Calculated properties

Compound & Symmetry & Case & Theory & Remark & Result & observed \\
\hline
gaseous WCp(CO)(NO) & - & name: carbonyl(cyclopentadienyl)(nitrosyl)tungsten & ωB97M-V without VV10//ωB97X-D3(BJ) & a ground state's spin is unsure & permanent dipole moment (PDM) 4.86 D & - \\
zinc-blende InP & F-43m & interstitial Mo & r²SCAN+rVV10 with HSE06 band edges & a lower state may be missing; less sure for a partly filled d or f shell; a charge may not be stable; an unsure finite-size correction & (+3/+2) thermodynamic transition level above the valence band edge 0.25 eV; (+3/+2) thermodynamic transition level below the conduction band edge 1.16 eV & - \\
decomposition of surface-bound NH3 to surface-bound NH2 and H on Mo(110) with 8.9 coadsorbed Cl atoms per nm² & - & in-plane cell area 1.12 nm² & harmonic transition-state theory on RPBE//rev-vdW-DF2 & the layer rearranges into a higher form than its reference, and a lower one may exist; the barrier may be too high, as the path starts above the reactants' lowest state; the reactant is unbound in this method, so this means little & log₁₀ of the forward rate constant k_f (s⁻¹) at 200 °C -1.6; log₁₀ of the forward rate constant k_f (s⁻¹) at 300 °C 0.9; log₁₀ of the forward rate constant k_f (s⁻¹) at 400 °C 2.6 & - \\
gas-phase reaction e + TiOCl2 → TiOCl + Cl⁺ + 2e & - & - & B2GP-PLYP-D3(BJ)//ωB97X-D3(BJ) & not checked against measurements & reaction threshold energy from thermochemistry at 0 K 17.62 eV & - \\
Nb4N3 & I4/mmm & Co migration by the vacancy mechanism, on Nb's site, paired with a vacancy of Nb & optB86b-vdW on r²SCAN geometries & not checked against measurements; a lower path may be missing; activation energies built on it missed their lab check & migration barrier within the (001) plane 2.90 eV; upper bound on the migration barrier for three-dimensional diffusion 3.19 eV; highest transition-state energy among the impurity hops, referenced to the ground-state impurity–vacancy complex 0.86 eV & - \\
free pair of neutral helium and nickel atoms & - & projectile: Ni, target: He at rest, energy: lab frame, scattering: classical, potential: repulsive part, state: lowest found & scalar-relativistic r²SCAN & not checked against measurements & stopping cross section due to elastic nuclear collisions at 1566 eV 208 eV Å²; stopping cross section due to elastic nuclear collisions at 4699 eV 307 eV Å²; stopping cross section due to elastic nuclear collisions at 15664 eV 415 eV Å²; stopping cross section due to elastic nuclear collisions at 46991 eV 445 eV Å² & - \\
melt-quenched amorphous InGaZnO4 (quench rate 3 K/ps) & - & O atom (bonded to 2 In, 1 Ga and 1 Zn; 3.71 Å from the defect) at interstitial H (charge -1; as H on metal; nearest metals In at 1.9 Å, Zn at 1.9 Å, Zn at 2.5 Å, In at 3.2 Å and In at 3.3 Å) & r2SCAN meta-GGA & not checked against measurements; a learned potential made the glass; usually not the lowest form at this charge; includes a lasting rearrangement of the glass; without the cell's charged background, about 0.2 eV higher per unit of positive charge; with the core hole its sign may differ & initial-state O 1s binding energy relative to the average for oxygen in the defect-free film 0.10 eV; initial-state O 1s core-level binding energy shift relative to the same atom in the defect-free structure 0.10 eV & - \\
Al/Co-terminated CoAl(110) with adsorbed CH3N(CH3)CH2CHN(CH3)CH3 & - & - & optB88-vdW//rev-vdW-DF2 & the same calculation in rev-vdW-DF2 missed its lab check & formation energy taking CH4(g), NH3(g) and H2(g) as reference states 4.51 eV & - \\
the gas-phase dissociation TeH(NHMe)⁻ (in loosely held pieces) → Te(NHMe)⁻ + H & - & - & ωB97M-V//ωB97X-D3(BJ) & not checked against measurements & 0 K dissociation energy 1.51 eV & - \\
zinc-blende GeSi & F-43m & Se_Ge defect, ordered structure, charge state +1, 1 unpaired electron, free-carrier scattering neglected, defect concentration 1 × 10²⁰ cm⁻³ & HSE06 (partly with r²SCAN force constants) + T-matrix and Boltzmann transport & the same calculation in r2SCAN missed its lab check on dopants that give free carriers; leaves out scattering by the defect's spin or reorientation; from a small supercell, whose images affect the defect strongly; the real, disordered material conducts heat much less well & phonon heat conductivity at a temperature of 200 K 56.5 W/(m·K); phonon heat conductivity at a temperature of 400 K 35.1 W/(m·K); phonon heat conductivity at a temperature of 600 K 27.1 W/(m·K) & - \\
the gas-phase dissociative electron attachment e⁻ + MeNH2 → NHMe + H⁻ & - & parent molecule: methylamine & CCSD(T)//ωB97X-D3(BJ) & not checked against measurements & reaction threshold energy from thermochemistry at 0 K 3.49 eV & - \\
reaction Cu(cyclo[CCH2CH2CHCHCH2CH2CH])* → Cu* + cyclo[CCH2CH2CHCHCH2CH2CH]* on Al-terminated θ-CuAl2(001) & - & - & RPBE//rev-vdW-DF2 & this method puts whole depositions too far uphill; the surface itself rearranges & reaction energy E_rxn, non-interacting separate adsorbates -0.02 eV & - \\
β-Si3N4(0001) terminated with 6.0 NH2 and 6.0 NH groups per nm² & - & reaction N-InMe2* + NH3 → N-InMe(NH2)* + CH4 (co-reactant's ligand exchange; following N-H* + InMe3 → N-InMe2* + CH4; the grafted In is bonded to one N and two NH2 of the surface), A = 1.50 nm² per surface cell & rev-vdW-DF2//r²SCAN+rVV10 & not checked against measurements & reactant adsorption energy (negative if bound) -0.37 eV; reaction energy from separated reactants to separated products -0.54 eV; ΔE_rxn from the separated reactants to the separated products, at the most favourable site found -0.64 eV; ΔE_rxn from the separated reactants to the adsorbed products, prior to desorption -0.69 eV; desorption energy E_des (gaseous product) 0.16 eV & - \\
elementary step CH3N(CH3)CH2C(CH3)O* + O* → CH3N(CH3)CH2C(CH2)O* + OH* on Cu(111) & - & - & optB88-vdW//rev-vdW-DF2 & the same calculation in rev-vdW-DF2 missed its lab check; a lower minimum lies just before the saddle & E_a relative to separately adsorbed reactants 0.18 eV & - \\
the gas-phase dissociative electron attachment e⁻ + CF2BrCF2Br → CF2BrCFBr⁻ (as loosely held pieces) + F & - & parent molecule: 1,2-dibromotetrafluoroethane & CCSD(T)//ωB97X-D3(BJ) & not checked against measurements & reaction threshold energy from thermochemistry at 0 K 1.95 eV & - \\
AlCl4 adsorbed on Al/Ir-terminated IrAl(110) & - & - & rev-vdW-DF2 & this method missed its lab check & formation energy (reference species: Al(s), HCl(g), H2(g)) -5.55 eV & - \\
tetragonal P42/nmc ZrO2 with Ca substituting 3.12% of the cation sites and charge-compensating vacancies on 1.56% of the O sites & - & in-plane cell vectors of the polar phase's (001) plane scaled by -3% biaxial strain, own orientation of lowest energy, one special quasi-random Zr31CaO63 cell & r2SCAN meta-GGA & not checked against measurements & ⟨ε_∞⟩ 5.01 & - \\
(101)-oriented SiO2 in the alpha-cristobalite phase with 4.9 surface F atoms per nm² & - & etch step (*O)3SiF + COF2(g) → (*O)2SiF2 + *OCOF (COF2 breaking the Si-O back bond), simulation cell of 1.63 nm² & HSE06-D3(BJ)//r²SCAN+rVV10 & - & calculated band gap of the thin slab before the reaction step, including surface states 8.23 eV; slab HOMO energy vs. vacuum before the reaction step -10.3 eV; E_LUMO − E_vac of the slab before reaction -2.07 eV; calculated E_g of the thin slab at the TS, surface states included 8.14 eV; calculated post-reaction thin-slab bandgap (products adsorbed, surface states included) 7.74 eV & - \\
diniobium carbide & P-3m1 & r2SCAN-optimized geometry & HSE06 + Boltzmann transport with a constant mean free path & the same calculation in r2SCAN missed its lab check; the lattice has imaginary phonons at 295 K in one or more functionals & ordinary R_H at 295 K (H ∥ a, low-field limit, negative if electron-like) -17.3 ×10⁻¹⁰ m³/C; normal Hall coefficient at 295 K in a weak magnetic field parallel to c (negative for n-type conduction) -14.8 ×10⁻¹⁰ m³/C; directionally averaged low-field Hall coefficient R_0 at T = 295 K -16.4 ×10⁻¹⁰ m³/C & - \\
gaseous BCl & - & name: boron monochloride & CCSD(T)//ωB97X-D3(BJ) & - & VIE 10.20 eV; adiabatic ionization energy (AIE) 9.99 eV & - \\
gaseous TaEtCl & - & name: chloro(ethyl)tantalum & CCSD(T)//ωB97X-D3(BJ) & not checked against measurements; a ground state's spin is unsure; spin-contaminated & VIE 7.27 eV; IE_ad (rearranged cation structure) 7.03 eV; vertical EA 0.86 eV; electron affinity E(optimized neutral) − E(optimized anion) 0.85 eV & - \\
Pd2Si & P-62m & free-standing 0.32 nm thick (11-20) film, 5 atomic layers, unlike faces with the top one Pd-terminated and cut 0.44 Å above the next Pd layer, 300 K, current along [0001] & PBEsol + non-self-consistent spin-orbit coupling on rescaled r²SCAN geometries & not checked against measurements & ballistic conductance per unit width for a Fermi level shift of -0.2 eV 2.56 G₀/nm; ballistic conductance per unit width for a Fermi level shift of -0.1 eV 2.35 G₀/nm; ballistic conductance per unit width for a Fermi level shift of +0.1 eV 1.90 G₀/nm; ballistic conductance per unit width for a Fermi level shift of +0.2 eV 2.23 G₀/nm & - \\
TaN & P-6m2 & Ag migration by the interstitial mechanism & HSE06 on r²SCAN geometries & not checked against measurements; a lower, disordered structure isn't counted; a hybrid on so coarse a k-mesh is unreliable in a metal & migration barrier within the (001) plane 1.76 eV & - \\
P_Si at the (112)[1-10] symmetric tilt grain boundary in C11b MoSi2 & - & Γ = 1/0.82 atoms/nm² & r2SCAN meta-GGA & not checked against measurements; the solute relaxes over 1 Å off that site & ΔE_seg for the lowest-energy segregation site, bulk MoSi2 substitutional reference (negative = attractive) -0.78 eV & - \\
aqueous [Zr(OH)2(H2O)6]²⁺ ion & - & eight-coordinate dodecahedral, singlet spin state & ωB97M-V/SMD//B3LYP-D4 with no outer waters & - & E(HOMO) -11.054 eV; LUMO energy level (E_LUMO, potentially a diffuse state) 0.344 eV; Gibbs energy of solvation in a continuum solvent -979.8 kJ mol⁻¹; electric dipole moment with respect to the center of mass 14.17 D & - \\
single H trapped at an O vacancy in amorphous In–Zn–O with an In:Zn cation ratio of 1:3 & - & mean across 10 sites, each next to 1 In and 3 Zn, Fermi level at the bottom of the conduction band, with respect to ½O2 and ½H2 & HSE06 hybrid DFT & a learned potential made the glass; not checked against measurements & E_form, charge state +1 2.88 eV & - \\
gaseous MnCl & - & name: manganese monochloride & ωB97M-V//ωB97X-D3(BJ) & - & Mn 4s contribution to the orbital from which the electron is removed in vertical ionisation 71 %; Cl 3p contribution to the orbital from which the electron is removed in vertical ionisation 14 %; share of the vertical-ionization hole orbital not accounted for by the isolated atoms' occupied shells 12 %; rms radius of the hole orbital for vertical ionization 1.9 Å & - \\
non-crystalline In2O3 & - & In atom (bonded to 6 O; 3.29 Å from the defect) at an O vacancy holding one H (charge +1; as H on metal; the missing O was bonded to 3 In; nearest metals In at 2.3 Å, In at 2.7 Å, In at 2.8 Å, In at 2.8 Å and In at 3.6 Å) & r2SCAN meta-GGA & such values missed their lab check, which had only other elements; a learned potential made the glass; the sign means little, as η is near 1 & indium-115 quadrupolar coupling C_Q 124 MHz; electric field gradient asymmetry parameter 0.99 & - \\
oxygen interstitial in a-Ga2O3 & - & at a site where it relaxes in charge state 0 to a peroxide ion, with O–Ga bonds of 1.97 and 2.01 Å on one O and 1.88 and 2.12 Å on the other & r2SCAN meta-GGA & a learned potential made the glass; not checked against measurements, and a related check on crystals missed; the RPA puts such levels lower in energy; one site in one model & (0/-2) thermodynamic transition level below the conduction band edge 1.58 eV & - \\
wurtzite AlN alloyed with Zn and Ti at 16.7% and 16.7% of the cation sites, respectively & - & (0001) film, -2% biaxial strain, one Al32Zn8Ti8N48 SQS & DFT (PBEsol) & the same calculation in HSE06 missed its lab check & calculated band gap E_g (counting any defect levels) 1.2 eV & - \\
D024 Pt3Zr & - & - & r2SCAN meta-GGA & - & lattice parameter a 5.688 Å; cell length c 9.300 Å & a = 5.63, c = 9.21 Å (D0_24) \\
OH⁻-mediated Ga–P bond scission in the GaP model cluster Ga(OH)2(H2O)-PH2 in water & - & no further explicit waters, etchant at 1 mol/L, hydrolysis & DLPNO-CCSD(T)/CBS//B3LYP-D4 plus ωB97M-V/SMD solvation & this method missed its lab check; includes the metal's uptake of water; the metal may hold too few waters; with so few waters the separated reactants lie too high, so the etchant seems too reactive & G_rel of the reactant complex (RC) at 25 °C, with the infinitely separated reactants set to zero -95.9 kJ mol⁻¹; activation free energy with respect to the isolated reactants at 25 °C (Ga–P scission with Ga–O formation and H transfer) 3.9 kJ mol⁻¹; ΔG of the product complex vs. separated reactants (25 °C) -107.3 kJ mol⁻¹ & - \\